Computed values

Task: estimate the ωB97M-V/C-PCM//B3LYP-D4 with no outer waters and a literature proton hydration energy result for the dissociation of [Cr(OH)(H<sub>2</sub>O)<sub>4</sub>]⁺ into [Cr(OH)<sub>2</sub>(H<sub>2</sub>O)<sub>3</sub>] and H⁺ in aqueous solution (remark: the same calculation in ωB97M-V/SMD missed its lab check).
Answer: −log₁₀ K<sub>a</sub> (T = 25 °C) 9.4

Task: estimate the PBE0-D3(BJ)/SMD//B3LYP-D4 with no outer waters and a literature proton hydration energy result for the ionization of [As(H<sub>2</sub>PO<sub>4</sub>)(OH)<sub>2</sub>] in water to its conjugate base [As(HPO<sub>4</sub>)(OH)<sub>2</sub>]⁻ and H⁺ (ligand, in any protonation state: phosphate) (remark: the same calculation in ωB97M-V/SMD missed its lab check; the method's mean absolute error on like measurements is 4.1 log units).
Answer: −log₁₀ K<sub>a</sub> (T = 25 °C) 2.8

Task: estimate the PBE0-D3(BJ)/SMD//B3LYP-D4 with 12 explicit outer waters result for the protolytic equilibrium [CoCl<sub>2</sub>(H<sub>2</sub>O)<sub>4</sub>] ⇌ H⁺ + [CoCl<sub>2</sub>(OH)(H<sub>2</sub>O)<sub>2</sub>]⁻ + H<sub>2</sub>O in aqueous medium (remark: the same calculation in ωB97M-V/SMD missed its lab check; the method's mean absolute error on like measurements is 2.2 log units).
Answer: −log₁₀ K<sub>a</sub> (T = 25 °C) 6.5

Q: What does PBE0-D3(BJ)/SMD//B3LYP-D4 with 12 explicit outer waters give for the aqueous equilibrium [Si(C2H3O2)(OH)4]⁻ ⇌ [SiO2(C2H3O2)(OH)]²⁻ + H2O + H⁺ (ligand, in any protonation state: acetate) (remark: the same calculation in ωB97M-V/SMD missed its lab check; the method's mean absolute error on like measurements is 2.2 log units)?
A: The −log₁₀ K<sub>a</sub> (T = 25 °C) is 8.4.

Q: What does PBE0-D3(BJ)/SMD//B3LYP-D4 with 12 explicit outer waters give for the aqueous equilibrium C2H7NO ⇌ C2H6NO⁻ + H⁺ (ligand, in any protonation state: ethanolamine) (remark: the method's mean absolute error on like measurements is 1.6 log units)?
A: The −log₁₀ K<sub>a</sub> (T = 25 °C) is 12.5.

Q: What does ωB97M-V/SMD//B3LYP-D4 with 12 explicit outer waters plus a DLPNO-CCSD(T) correction found without them give for the aqueous equilibrium [TaO(OH)4(H2O)]⁻ ⇌ [TaO(OH)5]²⁻ + H⁺ (remark: the same calculation in ωB97M-V/SMD missed its lab check; the method's mean absolute error on like measurements is 1.9 log units)?
A: The −log₁₀ K<sub>a</sub> (T = 25 °C) is 9.9.

Task: estimate the PBE0-D3(BJ)/SMD//B3LYP-D4 with 12 explicit outer waters result for the aqueous equilibrium [CeF4(H2O)4]⁻ ⇌ [CeF4(OH)(H2O)]²⁻ + 2 H2O + H⁺ (remark: the same calculation in ωB97M-V/SMD missed its lab check; the method's mean absolute error on like measurements is 2.2 log units).
Answer: −log₁₀ K<sub>a</sub> (T = 25 °C) 8.0

Q: What does ωB97M-V/C-PCM//B3LYP-D4 with no outer waters and a literature proton hydration energy give for the ionization of [Co(C<sub>2</sub>H<sub>6</sub>O<sub>7</sub>P<sub>2</sub>)(H<sub>2</sub>O)<sub>4</sub>] in water to its conjugate base [Co(C<sub>2</sub>H<sub>5</sub>O<sub>7</sub>P<sub>2</sub>)(H<sub>2</sub>O)<sub>4</sub>]⁻ and H⁺ (ligand, in any protonation state: 1-hydroxyethane-1,1-diphosphonate) (remark: the same calculation in ωB97M-V/SMD missed its lab check)?
A: The −log₁₀ K<sub>a</sub> (T = 25 °C) is 5.8.

Task: estimate the ωB97M-V/SMD//B3LYP-D4 with 12 explicit outer waters plus a DLPNO-CCSD(T) correction found without them result for the ionization of [Ti(C<sub>2</sub>H<sub>4</sub>NO<sub>2</sub>)(OH)<sub>3</sub>(H<sub>2</sub>O)] in water to its conjugate base [TiO(C<sub>2</sub>H<sub>4</sub>NO<sub>2</sub>)(OH)<sub>2</sub>(H<sub>2</sub>O)]⁻ and H⁺ (ligand, in any protonation state: glycinate) (remark: the same calculation in ωB97M-V/SMD missed its lab check; the method's mean absolute error on like measurements is 1.9 log units).
Answer: −log₁₀ K<sub>a</sub> (T = 25 °C) 2.9

Q: What does LC-ωPBE-D3(BJ)/SMD//B3LYP-D4 with no outer waters and a literature proton hydration energy give for [Al(C<sub>6</sub>H<sub>5</sub>O<sub>2</sub>)(H<sub>2</sub>O)<sub>4</sub>]²⁺(aq) ⇌ [Al(C<sub>6</sub>H<sub>4</sub>O<sub>2</sub>)(H<sub>2</sub>O)<sub>4</sub>]⁺(aq) + H⁺(aq) (ligand, in any protonation state: catecholate) (remark: the same calculation in ωB97M-V/SMD missed its lab check; the method's mean absolute error on like measurements is 4.1 log units)?
A: The −log₁₀ K<sub>a</sub> (T = 25 °C) is -1.2.

Q: What does ωB97M-V/SMD//B3LYP-D4 with 12 explicit outer waters give for [Co(C<sub>3</sub>H<sub>4</sub>N<sub>2</sub>)(H<sub>2</sub>O)<sub>5</sub>]²⁺(aq) ⇌ [Co(C<sub>3</sub>H<sub>4</sub>N<sub>2</sub>)(OH)(H<sub>2</sub>O)<sub>4</sub>]⁺(aq) + H⁺(aq) (ligand, in any protonation state: pyrazole) (remark: this method missed its lab check; the method's mean absolute error on like measurements is 1.6 log units)?
A: The −log₁₀ K<sub>a</sub> (T = 25 °C) is 8.6 and the ΔG°_rxn(25 °C) is 49.1 kJ/mol.

Task: estimate the LC-ωPBE-D3(BJ)/SMD//B3LYP-D4 with no outer waters and a literature proton hydration energy result for the protolytic equilibrium [Mn(OH)<sub>2</sub>(H<sub>2</sub>O)<sub>3</sub>] ⇌ H⁺ + [Mn(OH)<sub>3</sub>(H<sub>2</sub>O)]⁻ + H<sub>2</sub>O in aqueous medium (remark: the same calculation in ωB97M-V/SMD missed its lab check; the method's mean absolute error on like measurements is 4.1 log units).
Answer: −log₁₀ K<sub>a</sub> (T = 25 °C) 13.5

Q: What does PBE0-D3(BJ)/SMD//B3LYP-D4 with 12 explicit outer waters give for the aqueous equilibrium [LaF5(H2O)]²⁻ ⇌ [LaF5(OH)]³⁻ + H⁺ (remark: the same calculation in ωB97M-V/SMD missed its lab check; the method's mean absolute error on like measurements is 2.2 log units)?
A: The −log₁₀ K<sub>a</sub> (T = 25 °C) is 12.5.

Q: What does ωB97M-V/C-PCM//B3LYP-D4 with no outer waters and a literature proton hydration energy give for the aqueous equilibrium C2H7O7P2⁻ ⇌ C2H6O7P2²⁻ + H⁺ (ligand, in any protonation state: 1-hydroxyethane-1,1-diphosphonate) (remark: the same calculation in ωB97M-V/SMD missed its lab check)?
A: The −log₁₀ K<sub>a</sub> (T = 25 °C) is 9.7.

Task: estimate the LC-ωPBE-D3(BJ)/SMD//B3LYP-D4 with no outer waters and a literature proton hydration energy result for the aqueous equilibrium [Al(OH)3(H2O)2] ⇌ [Al(OH)4]⁻ + H2O + H⁺ (remark: the same calculation in ωB97M-V/SMD missed its lab check; the method's mean absolute error on like measurements is 4.1 log units).
Answer: −log₁₀ K<sub>a</sub> (T = 25 °C) 2.7

Task: estimate the ωB97M-V/C-PCM//B3LYP-D4 with no outer waters and a literature proton hydration energy result for the dissociation of [VO<sub>2</sub>(H<sub>3</sub>PO<sub>4</sub>)(H<sub>2</sub>O)<sub>3</sub>]⁺ into [VO<sub>2</sub>(H<sub>2</sub>PO<sub>4</sub>)(H<sub>2</sub>O)<sub>3</sub>] and H⁺ in aqueous solution (ligand, in any protonation state: phosphate) (remark: the same calculation in ωB97M-V/SMD missed its lab check).
Answer: −log₁₀ K<sub>a</sub> (T = 25 °C) -7.7